Calculated properties

## Ba4Pt2ZnCuSb4 in Imm2
r²SCAN results
formation energy from the elements: -1.00 eV atom⁻¹

## Ca₂PdCu intermetallic in Fm3̄m
r²SCAN results
formation energy from the elements: -0.34 eV atom⁻¹

## PtZrSe3Te in P3m1
r2SCAN+rVV10 results
formation energy from the elements: -0.86 eV atom⁻¹

## Cu2ZnSnSe2S2 in Cmm2
HSE06 results
formation energy from the elements: -0.55 eV atom⁻¹

## HfTaMoRu intermetallic in P4mm
SevenNet-l3i5 (machine-learned potential) results
formation energy from the elements: -0.41 eV atom⁻¹

## Mn₃Ag₃O₄ (manganese silver oxide) in R3̄m
GGA-PBEsol results
remark: not the ground state
formation energy from the elements: -0.33 eV atom⁻¹

## Cd3Hg2ZnS6 in P3m1
GGA-PBEsol results
formation energy from the elements: -0.51 eV atom⁻¹

## CdIn₂SiP₄ in I4̄2m
PET-OMAD-S (machine-learned potential) results
formation energy from the elements: -0.20 eV atom⁻¹

## Mg2HgSTe2 in Imm2
PET-OMat-S (machine-learned potential) results
formation energy from the elements: -0.69 eV atom⁻¹

## In5P3Sb2 in I-4m2
SCAN results
formation energy from the elements: -0.22 eV atom⁻¹

## BaSr₃Pd intermetallic in I4mm
PET-OMat-S (machine-learned potential) results
formation energy from the elements: -0.29 eV atom⁻¹

## Mg₃HgZn₂S₂Se₄ in P1
GGA-PBEsol results
formation energy from the elements: -0.89 eV atom⁻¹

## Na3HgF6 in R3
r2SCAN+SOC results
formation energy from the elements: -2.27 eV atom⁻¹

## Li₂GeSe₃ in Imm2
HSE06 results
formation energy from the elements: -0.87 eV atom⁻¹

## Ag2GeTe3 in Imm2
LDA results
remark: doubtful: it includes the strain energy of another functional's geometry
formation energy from the elements: 0.02 eV atom⁻¹

## CdPbAs₂ (cadmium lead arsenide) in I4̄2d
r²SCAN results
formation energy from the elements: -0.07 eV atom⁻¹

## TiTa₅Pt₂ intermetallic in P4̄m2
SG4 results
formation energy from the elements: -0.49 eV atom⁻¹

## ZrTiN₂ (zirconium titanium nitride) in P4/mmm
RPA@r2SCAN results
formation energy from the elements: -1.75 eV atom⁻¹

## HfPdGa in P-6m2
SCAN+rVV10 results
formation energy from the elements: -0.79 eV atom⁻¹

## GaAlBi₂ intermetallic in R3m
GGA-PBEsol results
formation energy from the elements: 0.08 eV atom⁻¹

## Hf₄CN₃ in Amm2
GGA-PBEsol results
formation energy from the elements: -1.18 eV atom⁻¹

## Ba₂Ag₈ZnHg intermetallic in P6̄m2
GGA-PBEsol results
formation energy from the elements: -0.19 eV atom⁻¹

## TaAg₂In intermetallic in F4̄3m
HSE06 results
remark: doubtful: it includes the strain energy of another functional's geometry
formation energy from the elements: 0.45 eV atom⁻¹

## Mn2FeSn in F-43m
optB88-vdW results
formation energy from the elements: 0.21 eV atom⁻¹

## CsNaLi₂Sn₂S₄ in Cm
MACE-MPA-0 (machine-learned potential) results
formation energy from the elements: -0.91 eV atom⁻¹

## Pd₅CdSe (palladium cadmium selenide) in P4/mmm
GGA-PBEsol results
formation energy from the elements: -0.30 eV atom⁻¹

## Pb₃ZnSnTe₅ (lead zinc tin telluride) in R3m
r²SCAN results
formation energy from the elements: -0.38 eV atom⁻¹

## ScW₂Al₄ intermetallic in I4/mmm
WC results
formation energy from the elements: -0.27 eV atom⁻¹

## CdLa2VO6 in R-3
GGA-PBEsol results
formation energy from the elements: -2.70 eV atom⁻¹

## InTaF₆ (indium tantalum fluoride) in R3̄m
r²SCAN results
formation energy from the elements: -3.12 eV atom⁻¹

## MgZrRu4 in F-43m
r²SCAN results
formation energy from the elements: -0.16 eV atom⁻¹

## Sc₂PbSnO₆ (scandium lead tin oxide) in R3̄
BLYP results
formation energy from the elements: -2.47 eV atom⁻¹